{"formula": "Cd4S2SeTe", "sg": "Cm", "xc": "HSE06@PBE", "theoretical minimum direct energy gap [eV]": 1.215}
{"formula": "PbAl2HfO6", "sg": "R32", "xc": "DFT (PBEsol)", "theoretical minimum direct energy gap [eV]": 3.012}
{"formula": "rhombohedral AgBiSe2", "sg": "R-3m", "case": "+3% uniaxial strain along [0001]", "xc": "DFT-LDA", "remark": "doubtful: the gap is so narrow that the bands may be crossed or inverted", "theoretical minimum direct energy gap [eV]": 0.815}
{"formula": "monoclinic LaNa₂O₄Y", "sg": "C2/m", "case": "-1% uniaxial strain along [100]", "xc": "DFT (PBE)", "theoretical minimum direct energy gap [eV]": 4.020}